Calculated properties

We ran DFT-PBE on Tb₂PdSi₃ (Fmmm) (remark: 4f moments left out) and found that its total magnetic moment per atom is 0.00 μ_B/atom.
We ran DFT-r2SCAN on URh₂Si₂ (P4/nmm) and found that its total magnetic moment per atom is 0.00 μ_B/atom.
When PtIn (P6₃/mmc) is calculated with DFT-r2SCAN, the total magnetic moment per atom is 0.00 μ_B/atom.
We ran DFT-r2SCAN on TaRhPt (Imm2) and found that its total magnetic moment per atom is 0.00 μ_B/atom.
When Li₂Ni₃O₃F₂ (I4/mmm) is calculated with r2SCAN+U, the total magnetic moment per atom is 0.00 μ_B/atom.
We ran r2SCAN+rVV10 on NaH2P3O6F6 (P1) and found that its total magnetic moment per atom is 0.00 μ_B/atom.
We ran DFT-r2SCAN on tantalum dioxybromide (Cmcm) and found that its total magnetic moment per atom is 0.00 μ_B/atom.
When Y₂MnRuO₆ (P2₁/c) is calculated with DFT-r2SCAN, the total magnetic moment per atom is 0.30 μ_B/atom.
We ran DFT-r2SCAN on BaMg2Bi2 (P-3m1) and found that its total magnetic moment per atom is 0.00 μ_B/atom.
When GdCuS₂ (P2₁/c) is calculated with DFT-PBE, the total magnetic moment per atom is 0.00 μ_B/atom.
We ran DFT-r2SCAN on U5CN3 (P3m1) and found that its total magnetic moment per atom is 0.21 μ_B/atom.
We ran r2SCAN+rVV10 on AgFeSe₂ (Pna2₁) and found that its total magnetic moment per atom is 0.00 μ_B/atom.